Simulation summary

We ran r2SCAN+U on V₂Ga₂O₇ (C2/c) and found that its Ga 4s electron count per atom (filled states) is 0.5, its band center ε_4s − E_VBM of occupied Ga states is -7.84 eV, its Ga 4p electron count per atom (filled states) is 0.7, its band center ε_4p − E_VBM of occupied Ga states is -5.81 eV, its V 3d electron count per atom (filled states) is 3.0 and its band center ε_3d − E_VBM of occupied V states is -4.03 eV.
When ZrNAt (Pmmn) is calculated with DFT-HSE06, the computed energy band gap is 1.6 eV.
When CaNF (C2/m) is calculated with DFT-r2SCAN, the incompressibility is 79 GPa.
When AuCs₂Br₄ (P4/mmm) is calculated with r2SCAN+rVV10, the net spin moment is 0.0 μ_B/atom.
When Pd₆Mg₅Sc (P2/m) is calculated with DFT-r2SCAN, the imaginary part of the interband dielectric function at 3 eV is 8.4 and the imaginary part of the interband dielectric function at 5 eV is 5.1.
We ran r2SCAN+rVV10 on Zn₂Tl₂CsCl₇ (R32) and found that its electric field gradient V_zz at Zn is 6.47 ×10²¹ V/m², its asymmetry parameter of the electric field gradient at Zn is 0.00, its magnitude of the Zn quadrupole coupling constant is 19.1 MHz and its maximum zinc nuclear quadrupole resonance (NQR) frequency is 5.73 MHz.
We ran r2SCAN+rVV10 on C₂H₈INS (P2₁/c) and found that its m_e* (21° from a*) is 0.42 m₀, its electron effective mass m_e* along the b direction is 1.7 m₀ and its electron effective mass along a direction 14° from [10−1] is 2.1 m₀.
We ran r2SCAN+rVV10 on C₃₆H₂₆Cd₂Cl₄N₈ (P-1) and found that its average partial charge on cadmium by Bader partitioning is 1.21 e, its average partial charge on carbon by Bader partitioning is 0.24 e, its average partial charge on nitrogen by Bader partitioning is -1.32 e, its average partial charge on hydrogen by Bader partitioning is 0.09 e and its average partial charge on chlorine by Bader partitioning is -0.70 e.